Calculated properties

[r2SCAN molecular dynamics] Si(110) with an on-top H monolayer (one per top Si) plus an additional 3.2 HF per nm², recoil ejection of SiF3 from the surface, SiF3 with 1 Si-Si bond to the surface given 5.712 eV of translational energy straight out along the normal, its Si starting 0.97 Å under the highest atom, single run in a 1.25 nm² cell at 0 K: spin magnetic moment within the atom-centered spheres of the SiF3 at 14.8 fs into the trajectory = 0.00 μB, spin magnetic moment within the atom-centered spheres of the SiF3 at 31.3 fs into the trajectory = 0.00 μB, spin magnetic moment within the atom-centered spheres of the SiF3 at 49.3 fs into the trajectory = 0.00 μB, spin magnetic moment within the atom-centered spheres of the SiF3 at 70.3 fs into the trajectory = 0.00 μB, spin magnetic moment within the atom-centered spheres of the SiF3 at 97.3 fs into the trajectory = 0.30 μB, spin magnetic moment within the atom-centered spheres of the SiF3 at 133.3 fs into the trajectory = 0.44 μB
[r2SCAN with a full core hole] amorphous InGaZnO4 generated with a cooling rate of 270 K/ps, O atom (neighbours In at 2.05 Å (which has 5 O), In at 2.08 Å (6 O), In at 2.12 Å (6 O); 3.73 Å from the defect) at an O vacancy (charge 0; the missing O was bonded to 2 In and 1 Ga; nearest metals Ga at 1.1 Å, In at 2.0 Å, In at 3.0 Å, Zn at 3.2 Å and In at 3.6 Å), 1 eV line broadening, absolute energy scale set by the measured peak of ZnO (remark: such values missed their lab check; a learned potential made the glass; includes a lasting rearrangement of the glass): oxygen K-edge XAS onset (0.25 Mb cross-section threshold) = 531.06 eV, O K-edge XAS centroid (528–548 eV) = 538.47 eV, O K-edge NEXAFS peak position (1st of 5) = 532.6 eV, position of the 2nd of 5 oxygen K-edge absorption peaks = 534.3 eV, energy of the 3rd of 5 peaks in the O K-edge XAS spectrum = 538.3 eV, position of the 4th of 5 absorption peaks at the O K edge = 540.0 eV
[PBEsol at r2SCAN's lattice] 4H-SiC [P63mc], B on Si's site next to C on Si's site, 4H polytype, charge 0, C1 symmetry, local vibrational mode: the highest of 5 found about its light atoms, mostly of atoms other than the defect's C and B, in a phonon gap (remark: its lab check passed, but had no case like this; further local modes may be missing): harmonic frequency = 718 cm^-1
[r2SCAN+rVV10] Ge(110), with one H on each top Ge atom, after replacing 2.2 H per nm² by Br, 1.36 nm² cell (remark: this method missed its lab check on level shifts): vacuum-referenced VBM of the slab's upper half = -5.08 eV, CBM of the slab's upper half vs. vacuum = -4.04 eV
[r2SCAN+rVV10] SiH(NMe2)3 adsorbed on hydroxylated rutile SnO2(110), with 4.7 terminal OH and 4.7 bridging OH per nm², coverage 0.78 per nm², reacted: its Si on 1 O, rearranged, and in the adsorbate 1 Si-H bond opened and 1 N-H bond formed (remark: not checked against measurements; electrons probably enter the slab's conduction band, so it's sensitive to the cell and method; depends on the slab's thickness; other products may be lower): adsorption energy of the reacted state relative to the gas-phase molecule (negative if exothermic) = -1.21 eV
[HSE06 at r2SCAN's lattice] monoclinic ZrO2 [P21/c], Ge on Zr's site next to N on O's site, charge +1, at a 3-fold site of O, C1 symmetry, local vibrational mode: the only one, mainly a stretch of O-N (remark: its lab check passed, but had no case like this): harmonic frequency = 925 cm^-1
[rev-vdW-DF2] TiF4/Al3Ti(110) (Al termination, CH3 precoverage 7.1 nm⁻²), periodic surface cell of 1.4 square nanometres (remark: this method missed its lab check on clean surfaces; the surface itself rearranges; the layer rearranges into a lower form than its reference; an adsorbed state may be short-lived; the layer has a lower arrangement that the search missed; the search may have missed a lower arrangement of the layer; the layer is metastable): surface binding energy of the adsorbate, Eb (negative if bound) = -1.38 eV, ΔΔE_ads vs. clean surface (positive = weaker binding) = 0.96 eV
[r²SCAN] amorphous multicomponent oxide with In, Ga and Zn cations in a mole ratio of 4:1:1, O atom (bonded to 4 In at 2.15 to 2.28 Å), defect-free quenched configuration #7 (remark: such values missed their lab check; a learned potential made the glass): C_Q(¹⁷O) = -2.67 MHz, quadrupolar asymmetry = 0.26
[r²SCAN] alpha-gallia, Cu_Ga, neutral charge state, spin magnetic moment 2 μB: distance of the copper atom from its nominal lattice position = 0.07 Å
[r2SCAN+rVV10] Ti(0001) at a terrace loading of 3.4 Cl/nm², etch step *TiCl2 + *Cl → TiCl3(g) (the Ti is an adatom, and takes Cl from the terrace), in-plane supercell area: 1.19 nm2 (remark: not checked against measurements; r2SCAN+rVV10's magnetism here may be an artefact; the open-shell product is less sure): highest overall barrier between any state and a later state, with the desorption step counted = 5.03 eV
[r2SCAN+rVV10] OH-terminated amorphous SiO2 (4.1 OH nm⁻²), reaction O-H* + O-La(OH)2* → (O)2La(OH)* + H2O (condensation; following O-H* + LaCp3 → O-La(C5H5)2* + CpH and then O-La(C5H5)2* + H2O → O-La(C5H5)(OH)* + CpH and then O-La(C5H5)(OH)* + H2O → O-La(OH)2* + CpH; the grafted La is bonded to two O and three OH of the surface), computational cell spanning 1.45 nm^2 (remark: one patch of a glass that a learned potential made; other bonds change too; the initial surface has a lower form): zero-point correction to the reaction energy to the separated products = 0.01 eV
[rev-vdW-DF2] MoO2Br2* → MoOBr2* + O* on Mo-precovered, Si-terminated Mo3Si(110) (17.7 Mo/nm²), periodic surface cell of 1.35 square nanometres (remark: the barrier may be too high, as the path starts above the reactants' lowest state): Mo-O bond length in the transition state (breaking bond) = 2.48 Å, transition-state imaginary-mode wavenumber with immobile slab atoms, sign dropped = 132 cm^-1, Bader charge on the adsorbate in the transition state (net) = -2.33 e, ZPE difference between transition state and initial state = -0.01 eV
[GGA-PBEsol] β-Si3N4(0001) with 6.0 OH/nm² and 6.0 NH/nm², band of the antisymmetric deformation of CH3 bonded to N (mixed with the umbrella of CH3 bonded to N; 12 modes per cell) at the reacting site after the step O-H* + Hf(NMe2)4 → O-Hf(NMe2)3* + HNMe2, slab model with a cell area of 1.5 nm² (remark: such values missed their lab check in r2SCAN+rVV10; the product may have lower forms): intensity-weighted harmonic frequency ΣI_iω_i/ΣI_i = 1413 cm^-1
[GGA-PBEsol] monoclinic hafnium dioxide [P2_1/c, monoclinic], Cr_Hf, defect charge -1, spin magnetic moment 3 μB: distance between Cr and its nearest O neighbour = 1.91 Å, bond-stretching force constant k between Cr and its nearest O neighbor = 7.3 eV/Å², interatomic distance r_Cr–O (2nd nearest O) = 1.93 Å, bond-stretching force constant between chromium and its 2nd closest oxygen atom = 7.2 eV/Å², 3rd shortest Cr–O interatomic distance = 2.02 Å, Cr–O bond-stretching force constant k (3rd closest O atom) = 1.8 eV/Å²
[harmonic transition-state theory on optB88-vdW//rev-vdW-DF2] reaction AlCpI2* → AlCpI* + I* on Al-terminated NiAl(100) (remark: the same calculation in rev-vdW-DF2 missed its lab check on barriers; an adsorbate's ring lies on the surface, and has nearly left its metal): log10 of the forward rate constant in s⁻¹ at 200 °C = 11.4, log10 of the forward rate constant in s⁻¹ at 300 °C = 11.6, log10 of the forward rate constant in s⁻¹ at 400 °C = 11.7, log10 of the reverse rate constant in s⁻¹ at 300 °C, per site at unit coverages = 8.2
[r2SCAN+rVV10] a bilayer of α-In2Se3-type Ga2Te3 (fourfold side up) on α-In2Se3-type Ga2Te3 (fourfold side down) sliding from AbBcA BaCcB to AbBcA CbAaC stacking, sites lettered from the bottom, anions in capitals (remark: not checked against measurements): size of the electrostatic potential jump across an isolated α-In2Se3-type Ga2Te3 layer strained to this lattice = 0.88 V
[r2SCAN on HSE06 geometries] HZO (HfZrO4) [Pc, monoclinic], Sr_Hf–Sr_Hf center, polar orthorhombic phase, Hf and Zr in alternate (001) planes, charge -1, spin 1/2, about C1 symmetry, nucleus: Zr with 7 O at 2.03 to 2.38 Å, 2.11 Å from the atom with the most spin (remark: this charge is never the stable one; the sign means little, as η is near 1): quadrupolar coupling constant of ⁹¹Zr = -21.5 MHz
[HSE06 (partly with r2SCAN force constants) + T-matrix] rutile germanium oxide, N_O, neutral charge state with 1 unpaired electron (remark: not checked against measurements; leaves out scattering by the defect's spin or reorientation): lowest resonant phonon-scattering frequency, sharp or broad, from the scattering phase shifts = 11 THz
[r²SCAN] molybdenum (Mo) [Im-3m, cubic], periodically ordered alloy containing 1 Os_Mo per 16 Mo lattice sites, neutral Mo15Os supercell, space group Pm-3m, uniaxial tension along [100], transverse stresses relaxed: length of the most stretched Mo–Mo bond at 0% tensile strain = 3.160 Å, length of the most stretched Mo–Mo bond at 1% tensile strain = 3.192 Å, length of the most stretched Mo–Mo bond at 2.5% tensile strain = 3.240 Å, length of the most stretched Mo–Mo bond at 5% tensile strain = 3.321 Å, length of the most stretched Mo–Mo bond at 7.5% tensile strain = 3.404 Å, length of the most stretched Mo–Mo bond at 10% tensile strain = 3.490 Å
[PBE0-D3(BJ)//ωB97X-D3(BJ)] gas-phase dissociative electron attachment e⁻ + P(NHMe)3 → P(NHMe)2⁻ + NHMe (remark: not checked against measurements): thermochemical threshold at 0 K = 2.69 eV
[DD-PBE0 on HSE06 geometries] alpha-Al2O3 [R-3c], Cl on O's site next to Cl on O's site, charge +1, spin 1/2, about C1 symmetry, nucleus: O with 4 Al at 1.84 to 1.97 Å, 2.6 Å from the atom with the most spin (remark: this charge is never the stable one): ¹⁷O isotropic hyperfine coupling constant = -130 MHz, anisotropic ¹⁷O hyperfine coupling constant b (A∥ = a + 2b) = -12.5 MHz, e²qQ/h for ¹⁷O = 2.18 MHz, Voronoi spin population of the atom = 0.100 electrons
[r²SCAN] N impurity at the Σ5 (210)[001] symmetric tilt grain boundary in face-centered cubic Au, 1 solute atom per 0.76 nm² (remark: only its sign was checked against measurements): Δ(2γ_int) per solute atom in the Rice-Wang model, solute in the as-cleaved position (negative = embrittling) = -0.59 eV, ΔW_sep (solute at its as-cleaved surface site) = -0.12 J/m^2
[HSE06] rock salt magnesia, Ga_Mg, net magnetization 0 μB (q = +1), 1 μB (q = 0) (remark: one charge is never the lowest (negative U); such values missed their lab check): Franck–Condon relaxation energy in charge state +1 after a vertical transition from charge state 0 = 1.82 eV, Huang–Rhys factor S for relaxation in charge state +1 from the geometry of charge state 0 = 24, effective vibrational energy ħΩ of the charge +1 state along the +1/0 configuration coordinate = 71 meV, effective vibrational energy ħΩ of the charge 0 state along the +1/0 configuration coordinate = 64 meV, PL band width W(0 K) for hole capture by the 0 state = 0.85 eV
[HSE06 ΔSCF] SiO2 on Si0.75Ge0.25(001) strained to Si, Ge atom (bonded to 3 Si at 2.39 to 2.72 Å and 1 Ge at 2.43 Å; 2.1 Å from the defect's centre; 7.7 Å into the Si0.75Ge0.25 from the other interface) at a Si vacancy (charge -2; 8.9 Å into the Si0.75Ge0.25 from the interface) in a stack (remark: atoms' shifts narrowly missed their lab check; one small model of the interface; the alloy is an ordered stand-in): Ge 2p core-level shift (CLS) from the mean binding energy inside the Si0.75Ge0.25 in the absence of the defect = -1.01 eV